We ran DFT (r2SCAN) on Ni3PdPt12 (space group P4/mmm, tetragonal) and found that its Bader volume averaged over Ni sites is 9.8 Å^3, its Bader volume averaged over Pd sites is 13.5 Å^3 and its Bader volume averaged over Pt sites is 15.8 Å^3.

We ran DFT (r2SCAN) on La2Rh3ZnSn4 (space group P-4m2) and found that its crystallographic density Dx is 8.43 g/cm3.

We ran DFT (r2SCAN) on Y4ZnGa3 (space group Pmm2, orthorhombic) and found that its incompressibility is 69 GPa.

We ran r2SCAN+U shifted to the HSE06 gap on V4O3F9 (space group P1, triclinic) and found that its long-wavelength index of refraction is 1.93, its high-frequency relative permittivity is 3.73, its refractive index at 589 nm is 2.11, its long-wavelength birefringence is 0.532, its birefringence at 589 nm is 0.779 and its photon energy at which the direct absorption coefficient reaches 1 μm⁻¹ is 2.68 eV.

When Ba2Cd2P3 (space group C2/m, monoclinic) is calculated with r2SCAN+rVV10 shifted to the HSE06 gap, the long-wavelength index of refraction is 3.13, the high-frequency relative permittivity is 9.81, the refractive index at 589 nm is 3.66, the long-wavelength birefringence is 0.195, the birefringence at 589 nm is 0.492 and the photon energy at which the direct absorption coefficient reaches 1 μm⁻¹ is 1.37 eV.

When LaAuInGa2 (space group Imm2, orthorhombic) is calculated with DFT (r2SCAN), the interband ε2 at 0.5 eV is 24, the interband ε2 at 0.75 eV is 60, the interband ε2 at 1 eV is 38, the interband ε2 at 1.25 eV is 36, the interband ε2 at 1.5 eV is 32 and the interband ε2 at 2 eV is 26.

When Y5HfN6 (space group C2/m, monoclinic) is calculated with DFT (r2SCAN), the unscreened plasma energy of the conduction electrons is 3.91 eV, the minimum unscreened plasma energy over polarizations is 3.71 eV, the energy of the lowest plasmon mode is 1.54 eV, the energy width of the transparent range above the plasmon is 0.85 eV, the solar absorptivity of the opaque material is 60 % and the visible transmittance T_vis at a film thickness of 10 nm is 87 %.

We ran DFT (r2SCAN) on CrCmO4Cl (space group C2/m, monoclinic) and found that its calculated bandgap energy is 1.7 eV.

When C4H4CoN2O10V4 (space group P2_1/m, monoclinic) is calculated with r2SCAN+rVV10, the average Co Bader charge is 1.49 e, the average V Bader charge is 2.22 e, the average C Bader charge is 0.58 e, the average O Bader charge is -1.05 e, the average N Bader charge is -1.31 e and the average H Bader charge is 0.12 e.

When U2IrC2 (space group I4/mmm, tetragonal) is calculated with DFT (r2SCAN), the second-order elastic constant C11 is 233 GPa, the second-order elastic constant C12 is 172 GPa, the second-order elastic constant C13 is 104 GPa, the second-order elastic constant C33 is 411 GPa, the second-order elastic constant C44 is 44.9 GPa and the second-order elastic constant C66 is 87.9 GPa.

We ran DFT (r2SCAN) on Y2Ir2ZnAl (space group Ibam) and found that its width of the hyperbolic frequency range is 0.00 eV and its average interband contribution to Im(ε) in the 800–2500 nm range is 33.

We ran DFT (r2SCAN) on TaCo5 (space group Cmmm, orthorhombic) and found that its log-log slope of magnetic moment versus volume is 0.77 and its bulk modulus of elasticity is 228 GPa.